First-principles data

When Ba<sub>8</sub>Ta<sub>7</sub>O<sub>24</sub>(0001) (space group P3m1, trigonal) is calculated with RPBE, the E<sub>ad</sub> of C using RPBE is 6.41 eV.
When the (21-31) surface of Y2Pt7Ga12 (space group P-6) is calculated with RPBE, the E<sub>ad</sub> of C using RPBE is 2.879 eV, the E<sub>ads</sub> of CH<sub>3</sub> (RPBE) is 0.54 eV and the RPBE adsorption energy of C relative to that of CH<sub>3</sub> is 2.34 eV.
We ran RPBE on ZnSnBi<sub>2</sub> (space group I-42d, tetragonal) (remark: relaxed again to a volume 10% larger than its try's) and found that its E<sub>ad</sub> of C using RPBE is 4.07 eV.
We ran RPBE on HfZrW4 (space group F-43m) (remark: −0.14 eV on another face) and found that its E<sub>ad</sub> of C using RPBE is 0.21 eV.
We ran RPBE on the (010) surface of wurtzite-stannite Cu2CdGeS4 (space group Pmn21) and found that its E<sub>ad</sub> of C using RPBE is 4.27 eV.
We ran RPBE on In<sub>5</sub>SnSb<sub>3</sub>Te (space group P1, triclinic) (remark: relaxed again to a volume 10% larger than its try's) and found that its E<sub>ad</sub> of C using RPBE is 4.43 eV.
When CoIr(0001) (space group P-6m2, hexagonal) is calculated with RPBE, the E<sub>ad</sub> of C using RPBE is 1.849 eV, the E<sub>ads</sub> of CH<sub>3</sub> (RPBE) is 0.55 eV and the RPBE adsorption energy of C relative to that of CH<sub>3</sub> is 1.30 eV.
We ran RPBE on the (010) surface of YPdGa2 (space group Cmcm) and found that its E<sub>ad</sub> of C using RPBE is 2.345 eV, its E<sub>ads</sub> of CH<sub>3</sub> (RPBE) is 0.87 eV and its RPBE adsorption energy of C relative to that of CH<sub>3</sub> is 1.48 eV.
We ran RPBE on CoCu(0001) (space group R-3m, rhombohedral) (slab: large) and found that its E<sub>ad</sub> of C using RPBE is 1.95 eV, its E<sub>ad</sub> of O using RPBE is -0.12 eV and its difference in energy of adsorption (C minus O) at the GGA-RPBE level is 2.069 eV.
We ran RPBE on Pd<sub>5</sub>Se<sub>4</sub>(010) (space group P2<sub>1</sub>/c, monoclinic) (slab: large) and found that its E<sub>ad</sub> of C using RPBE is 3.04 eV, its E<sub>ad</sub> of O using RPBE is 1.80 eV and its difference in energy of adsorption (C minus O) at the GGA-RPBE level is 1.241 eV.
We ran RPBE on Re<sub>2</sub>B<sub>3</sub>(10-10) (space group P6<sub>3</sub>/mmc, hexagonal) and found that its E<sub>ad</sub> of C using RPBE is 0.13 eV.
When the (131) surface of Mn5Ga (space group Cmmm) (slab: large) is calculated with RPBE (remark: relaxed again to a c axis 7% shorter than its try's), the E<sub>ad</sub> of C using RPBE is 1.65 eV, the E<sub>ad</sub> of O using RPBE is -1.14 eV and the difference in energy of adsorption (C minus O) at the GGA-RPBE level is 2.79 eV.
We ran RPBE on NiRuS<sub>4</sub>(001) (space group P2<sub>1</sub>/c, monoclinic) and found that its E<sub>ad</sub> of C using RPBE is 2.91 eV.
When CaZn<sub>2</sub>(011) (space group Imma, orthorhombic) is calculated with RPBE (remark: relaxed again to a volume 9% larger than its try's), the E<sub>ad</sub> of C using RPBE is 3.03 eV.
When Mn<sub>3</sub>Co<sub>3</sub>Ga<sub>2</sub>(11-20) (space group R3m, rhombohedral) (slab: large) is calculated with RPBE, the E<sub>ad</sub> of C using RPBE is 1.182 eV, the E<sub>ads</sub> of CH<sub>3</sub> (RPBE) is 0.47 eV and the RPBE adsorption energy of C relative to that of CH<sub>3</sub> is 0.72 eV.
We ran RPBE on ScPd<sub>3</sub>Zn<sub>2</sub> (space group Cmmm, orthorhombic) and found that its E<sub>ad</sub> of C using RPBE is 3.271 eV, its E<sub>ads</sub> of CH<sub>3</sub> (RPBE) is 1.10 eV and its RPBE adsorption energy of C relative to that of CH<sub>3</sub> is 2.17 eV.
When Mn<sub>3</sub>Co<sub>4</sub>Ga(100) (space group I4/mmm, tetragonal) (slab: large) is calculated with RPBE, the E<sub>ad</sub> of C using RPBE is 0.98 eV, the E<sub>ads</sub> of CO (RPBE) is -1.75 eV and the RPBE adsorption energy of C relative to that of CO is 2.73 eV.
We ran RPBE on the (001) surface of Cr3MnAl2 (space group P4mm) and found that its E<sub>ad</sub> of C using RPBE is 0.91 eV.
When MnCu<sub>5</sub>(001) (space group C2/m, monoclinic) is calculated with RPBE, the E<sub>ad</sub> of C using RPBE is 3.22 eV.
We ran RPBE on the (100) surface of Hf3TiC4 (space group Pm-3m) and found that its E<sub>ad</sub> of C using RPBE is 2.08 eV.
When PtGeS(010) (space group Pca2<sub>1</sub>, orthorhombic) is calculated with RPBE, the E<sub>ad</sub> of C using RPBE is 4.01 eV.
When chalcopyrite cadmium tin arsenide(110) (space group I-42d, tetragonal) is calculated with RPBE (remark: relaxed again to a volume 9% larger than its try's), the E<sub>ad</sub> of C using RPBE is 4.13 eV.
When the (11-20) surface of Fe3Rh4Si (space group R-3m) is calculated with RPBE, the E<sub>ad</sub> of C using RPBE is 2.20 eV, the E<sub>ad</sub> of O using RPBE is -0.28 eV and the difference in energy of adsorption (C minus O) at the GGA-RPBE level is 2.479 eV.
When the (110) face of Mn7YO12 (space group Im-3, No. 204) is calculated with RPBE, the E<sub>ad</sub> of C using RPBE is 4.42 eV.